Computed values

According to HSE06-D3(BJ)//r2SCAN+rVV10, the reaction Ru(dmpd)* + H2 → RuH(dmpd)* + H* (with that H on an atom that held the fragment) on Ru(dmpd)2-dosed a-HfO2, 6.7 OH/nm², i.e. O-H* + Ru(dmpd)2 → O-Ru(dmpd)* + Hdmpd (1.19 nm² cell) (remark: not checked against measurements; one patch of a glass that a learned potential made; the precursor's own reaction is doubtful; the product is barely a minimum) has a reaction energy (from the separated reactants to the adsorbed products) of 0.45 eV.

At the transition-state theory on rev-vdW-DF2//r2SCAN+rVV10 level, the reaction MoOCl3* + H2 → MoHCl3(OH)* on TiN(111) with the next layer's N sites all occupied by O, H on one in three O, and the product of MoOCl4 reacting at O-H* to give O-MoOCl3* and HCl (0.93 nm² cell, gas at 10 Pa) (remark: not checked against measurements; other bonds change too; the precursor's own reaction is doubtful; the product can fall back, so it assumes a further step that takes 1 s; with estimated vibrations) shows a log10 of the net rate per site in s⁻¹, ignoring competing reactions (150 °C) of -15.8, a log10 of the net rate per site in s⁻¹, ignoring competing reactions (250 °C) of -14.9, a log10 of the net rate per site in s⁻¹, ignoring competing reactions (350 °C) of -14.4 and a log10 of the net rate per site in s⁻¹, ignoring competing reactions (450 °C) of -14.0.